{"compound": "MnAg2AuS4", "space_group": "I-42m", "method": "r2SCAN", "total magnetic moment per atom [μB/atom]": 0.3}
{"compound": "LaRu2AsP", "space_group": "I4mm", "method": "r2SCAN", "volume per atom [A^3/atom]": 18}